Calculated properties

Compound, Symmetry, System, Method, Remark, Result
3C-SiC, -, "vacancy–B defect pair (V_C–B_C), minimum-energy configuration at every charge state", r2SCAN, not checked against measurements, ε(+/0) − Ev 1.58 eV; ∂(ε(+1/0) − E_VBM)/∂P -5 meV/GPa; pressure coefficient of the depth of the (+1/0) charge transition level below the conduction band edge 2 meV/GPa
monoclinic HfO₂, P2₁/c, Mg interstitial defect (Mgᵢ), r2SCAN with HSE06 band edges + a polaron self-interaction correction, the carriers may be the host's own; a lower state may be missing; the host's gap may be too narrow; the carriers probably lie mostly on the host's atoms, ε(2+/+) − Ev 4.81 eV; Ec − ε(2+/+) 0.87 eV
alpha-Si₃N₄, P31c, B interstitial defect (Bᵢ), G0W0@r2SCAN + r2SCAN relaxation energies, a lower state may be missing; the guest may have taken a host atom's site; the host's gap may be too narrow; not converged with the cell's size; not checked against measurements, ε(2+/+) − Ev 2.23 eV; ε(+/-) − Ev 4.01 eV
Te_ad on free-standing ML 2H-MoS₂, -, -, r2SCAN+rVV10 + SOC, such values missed their lab check, ε(+/0) − Ev -0.12 eV; Ec − ε(+/0) 1.85 eV; absolute (+1/0) transition level (vacuum level = 0) -6.25 eV; ε(0/-) − Ev 2.19 eV; Ec − ε(0/-) -0.46 eV; absolute (0/-1) transition level (vacuum level = 0) -3.94 eV